At the PBEsol+DMFT level, Ga substituting for Au in Au2Pd3Sn2 in C2/m (1 in 8) shows a largest lasting moment of a d shell in the paramagnet of 0.016 μB and a largest instantaneous moment of a d shell of 0.676 μB.

According to BEEF-vdW, HfZr3Sb2P2 in Cm has a density of states within about 0.4 eV of the Fermi level of 0.317 states/eV per atom.

At the DFT-HSE06 level, the (100) surface of La5GaSe4 in I4/m (14.4 Å film) (remark: doubtful: it includes the strain energy of another functional's geometry) shows a surface energy of 0.85 J/m².

At the PET-OMAD-S (machine-learned potential) level, Hf2CuAuZn8 in Immm, no. 71 shows a formation energy of -0.20 eV per atom.

At the DFT-HSE06 level, Rh3CuZn2 in Cmmm shows a computed band gap of 0.00 eV.

According to HLE17, CuAgB2S4 in I-4 has a mean electron effective mass of 0.58 electron masses.

At the r2SCAN+SOC level, Zr2PtSi2(1 0 0) in Immm, no. 71 (film thickness 7.6 Å) shows a density of states within about 0.2 eV of the Fermi level of 0.685 states/eV per atom.

At the MACE-MPA-0 (machine-learned potential) level, a neutral Co-site vacancy (V(Co)) (next to 6 Co, 4 Ga and 4 Ge) in Co3Ga2Ge in Cmmm, no. 65 (pure-element reservoirs, 24-atom supercell) shows a formation energy of 0.19 eV.